compound; case; theory; Bader charge of the Mo atom in charge state +5 [e]; Bader charge of the Mo atom in charge state +4 [e]; Bader charge of the Mo atom in charge state +3 [e]; Bader charge of the Mo atom in charge state +2 [e]; Bader charge of the Mo atom in charge state +1 [e]; Bader charge of the Mo atom in charge state -1 [e]
ferroelectric LiTaO3; substitutional Mo on the Li site; r2SCAN; 2.89; 2.62; 2.31; 1.95; 1.69; 1.19